First-principles data

formula	case	theory	remark	standard deviation of the full EPR spectrum due to In, Ga and H hyperfine splittings [mT]	overall ESR hyperfine broadening from In, Ga and H nuclei (standard deviation σ, single dominant nucleus excluded) [mT]	spin participation number divided by the number of atoms in the cell (N ≈ 170)
a-InGaZnO₄ (low density, 4.75 g/cc)	O vacancy holding one H (charge 0; as H on metal; the missing O was bonded to 2 In, 1 Ga and 1 Zn; nearest metals In at 1.9 Å, In at 2.5 Å, Zn at 2.6 Å, Ga at 2.9 Å and Zn at 3.4 Å)	r2SCAN	not checked against measurements; a learned potential made the glass; it may ionize in a larger cell; this form is never the stable one in HSE06	107.8	37.3	0.035